DFT results

In2Al2P2BiSb (Pc), 2 + 2 superlattice / PBE / average distance from Sb to its 4 nearest neighbors: 2.809 angstrom / average distance from Bi to its 4 nearest neighbors: 2.907 angstrom